DFT results

We ran PBEsol on HSE06 geometries on La on Hf's site next to interstitial Cu in monoclinic HfO2 (space group P21/c) (charge -1, spin 1/2, about C1 symmetry, nucleus: Cu with 3 O at 1.94 to 2.23 Å and 4 Hf at 2.59 to 2.77 Å, part of the defect and with the most spin) (remark: this charge is never the stable one) and found that its ∫(ρ↑ − ρ↓) dV over the atom's Voronoi cell is 0.261 electrons.
We ran PBEsol on HSE06 geometries on a Mn-for-Si substitution ($\mathrm{Mn_{Si}}$) in 3C-SiC (space group F$\bar{4}$3m) (3C polytype, charge +1, spin 1, about Td symmetry, nucleus: Si with 4 C at 1.88 to 1.89 Å, 4.36 Å from the atom with the most spin, mean of 6 alike) (remark: may be spin-contaminated) and found that its ∫(ρ↑ − ρ↓) dV over the atom's Voronoi cell is 0.000 electrons.